compound, space group, theory, result
C8H8BF2LiN2O4, P21/m, r2SCAN+rVV10, elastic stiffness constant C46 1.9 GPa
As2P3Sc6Te, No. 12, r2SCAN meta-GGA, elastic stiffness constant C11 202 GPa; elastic stiffness constant C12 37.2 GPa; elastic stiffness constant C13 40.4 GPa; elastic stiffness constant C22 174 GPa; elastic stiffness constant C23 67.5 GPa; elastic stiffness constant C33 170 GPa